DFT results

r2SCAN+D3 predicts that BaN₂ (barium nitride) (P4₂/mnm) has an enthalpy of formation of -0.65 eV atom⁻¹. In the lab, BaN2 (C2/c) shows a formation enthalpy of -172 kJ/mol.